Computed values

wz-GaN with a cation-site Sc concentration of 8.33%, stress-free, Ga44Sc4N48 SQS supercell, one configuration
functional: HSE06
remark: this method missed its lab check
theoretical energy band gap (counting any defect levels): 3.4 eV

atomic H adsorbed on Ru(0001) precovered with 1.3 PhEt per nm², 1.59 nm² cell, PhEt: ethylbenzene
functional: rev-vdW-DF2
shortest H-Ru distance (adsorbate H, surface Ru): 1.90 Å

non-crystalline In–Ga–Zn oxide with [In]:[Ga]:[Zn] = 1:1:2, O atom (bonded to 1 Ga and 2 Zn; 2.77 Å from the defect) at an O vacancy (charge 0; the missing O was bonded to 1 In and 3 Zn; nearest metals In at 1.6 Å, Zn at 1.8 Å, Zn at 2.3 Å, Zn at 2.4 Å and Ga at 3.6 Å)
functional: LAK on r2SCAN geometries
remark: such values missed their lab check; a learned potential made the glass
¹⁷O quadrupolar coupling constant C_Q: 5.01 MHz

wurtzite AlN with Y on 33.3% of the cation sites, (0001) film at +1% biaxial strain, one quasi-random Al32Y16N48 cell
functional: r2SCAN+rVV10
ECN(Al): 3.9
mean interatomic distance from Al to its bonded neighbors: 1.929 Å
ECN(Y): 4.1
mean interatomic distance from Y to its bonded neighbors: 2.239 Å
ECN(N): 3.4
mean interatomic distance from N to its bonded neighbors: 1.976 Å

dissociative electron attachment to gas-phase MoS3 yielding S⁻ and MoS2
functional: CCSD(T)//ωB97X-D3(BJ)
remark: not checked against measurements; some of this molecule's thresholds have a large triples correction
minimum energy thermochemically required for the reaction at 0 K: 2.30 eV

4H-SiC (space group #186), complex of a Si-on-C antisite and a C vacancy (SiC–VC), 4H polytype, charge -1, spin 1/2, on the quasi-cubic site of C and the quasi-cubic site of C, about C1 symmetry, nucleus: Si with 3 C at 1.90 to 1.96 Å, 2.89 Å from the atom with the most spin
functional: DD-PBE0 on HSE06 geometries
remark: the isotropic part lacks core polarization
²⁹Si a_iso: -283 MHz
²⁹Si anisotropic hyperfine parameter b (with A∥ = a + 2b): -20.6 MHz

H2O adsorbed on the bare (100) facet of Cu, molecular adsorption, coverage 0.99 nm⁻²
functional: rev-vdW-DF2
shortest adsorbate–surface O–Cu distance: 2.23 Å

cleavage of hydrogen from surface-bound SiH4, with SiH3 and H both staying adsorbed, on tetragonal WSi2(112) terminated by silicon
functional: harmonic transition-state theory on RPBE//rev-vdW-DF2
log10 kb (s⁻¹ per site, unit coverages) at 300 °C: -2.9
log10 of the reaction probability per gas-surface collision at 300 °C: -8.6